Calculated properties

Cs₂UO₄ (100) (space group No. 139), t_film = 8.7 Å by HSE06 => calculated E_g^dir 3.439 eV
AgInSe₂, (112̄0) thin film, thickness ≈ 9 Å, indices referred to the ordered cell, S substituted for the outermost Se by HSE06 => calculated E_g^dir 1.478 eV
ordered In₀.₈Al₀.₂N (010) (space group No. 8), t_film = 5.1 Å by HSE06 => calculated E_g^dir 1.430 eV
Hf5S5Se3Te2 (space group Cm) by optPBE-vdW (remark: doubtful: the gap is so narrow that the bands may be crossed or inverted) => calculated E_g^dir 0.178 eV
MgTe (space group No. 166), free-standing 2D crystal, number of layers: 4 by HSE06+D3 => calculated E_g^dir 3.247 eV [experimental value: bulk MgTe (zincblende, F-43m): band gap = 3.4 eV (direct, low temperature)]
BaTeS₃ (001) (space group No. 62), t_film = 16.5 Å by HISS => calculated E_g^dir 3.265 eV
AgGaOS (space group P21/c), (001) surface, 5.8 Å film by HISS => calculated E_g^dir 3.706 eV
ZrS₂I₂ (space group No. 12), free-standing 2D crystal, number of layers: 4 by HSE06+D3 => calculated E_g^dir 2.281 eV
RhSbO₄ (010) (space group No. 14), t_film = 9.2 Å by HSE06 => calculated E_g^dir 2.225 eV
SrMg2O3 (space group Immm), (100) surface, 8.3 Å film by PBEsol => calculated E_g^dir 1.907 eV
ordered Cd₀.₅Hg₀.₅S, (100) thin film, ≈10-Å-thick layer, film plane {110} in the underlying cubic frame, outermost S exchanged for Te by PBEsol => calculated E_g^dir 0.471 eV
CsRbTlSb (space group Imm2), (010) surface, 12.4 Å film by PBEsol => calculated E_g^dir 0.272 eV
ordered Mg₀.₄Cd₀.₆Se₀.₆Te₀.₄ (112̄0) (space group No. 160), t_film = 6.6 Å by HSE06 => calculated E_g^dir 2.539 eV
YScTe₃ (space group No. 11) by PBEsol => calculated E_g^dir 0.335 eV
UBi₂O₆ (112̄0) (space group No. 164), t_film = 3.9 Å by HSE06 => calculated E_g^dir 3.856 eV
Pb₃Sn₂S₂Se₃ (112̄0) (space group No. 160), t_film = 4.2 Å by r2SCAN => calculated E_g^dir 1.630 eV
Cd2SnGeAs4 (space group I-4), (100) surface, 12.0 Å film by HSE06 => calculated E_g^dir 1.130 eV
Ga₂Al₅N₇ (001) (space group No. 12), t_film = 12.8 Å by HSE06 => calculated E_g^dir 2.984 eV
InGaTe₃ (space group No. 5) by HSE06 => calculated E_g^dir 1.140 eV
CsNaPtAs₂ (100) (space group No. 63), t_film = 13.6 Å by HSE06 => calculated E_g^dir 1.206 eV
CaCu2GeS4 (space group I-42m), (100) surface, 11.6 Å film by HSE06 => calculated E_g^dir 2.393 eV
Sr₆S₅Se (010) (space group No. 12), t_film = 19.1 Å by HSE06 => calculated E_g^dir 3.034 eV
β-SrCN₂ by LDA => calculated E_g^dir 3.851 eV
Sn₃TeSe₈ (space group No. 166), free-standing 2D crystal, 1 monolayer by r2SCAN+D3(BJ) => calculated E_g^dir 1.224 eV